ferroelectric orthorhombic (Pca2_1) Hf$_{0.5}$Zr$_{0.5}$O$_2$(001) sandwiched between RuAl(110) electrodes under short-circuit conditions, 8 cation planes thick, ordered alloy, CsCl-type RuAl strained to fit the film, abrupt single-domain model, polarization counted from cubic fluorite, with 1/2 O added and 1/2 H added for each outermost cation at its top interface, polarized away from the top interface, at the interface that the polarization points away from / r²SCAN+rVV10 (remark: not checked against measurements) / number of contacts per unit area between film Zr and electrode Al atoms 5.0 per nm² / shortest Zr(film)–Al(electrode) distance 3.09 angstrom / average length of interfacial contacts between Zr atoms of the film and Al atoms of the electrode 3.25 angstrom
a shorted capacitor of polar (Pca21) Hf0.5Zr0.5O2 (001) on Ti-ended TiN(111) and under Al(111), 8 cation planes thick, ordered alloy, rock-salt TiN and fcc Al strained to fit the film, abrupt single-domain model, polarization counted from cubic fluorite, polarized toward the top interface, at the interface that the polarization points toward / r²SCAN+rVV10 (remark: not checked against measurements; the top electrode is strained by up to 6.9%; an electrode reconstructed) / number of contacts per unit area between film Zr and electrode Al atoms 15.1 per nm² / shortest Zr(film)–Al(electrode) distance 2.94 angstrom / average length of interfacial contacts between Zr atoms of the film and Al atoms of the electrode 3.06 angstrom